Computed values

According to HSE12s, Mg<sub>4</sub>GeTe<sub>3</sub>S<sub>2</sub> (Cm, no. 8) (on the lattice of Mg4GeSe3S2) has a calculated smallest direct gap of 0.910 eV.